Calculated properties

Calculations on zinc telluride(1 1 0) (10.7 Å thick film) with r²SCAN+D3(BJ) yield an electron affinity χ of 3.23 eV. Experiment gives ZnTe (F-43m) an electron affinity of 3.5 eV (approximate value).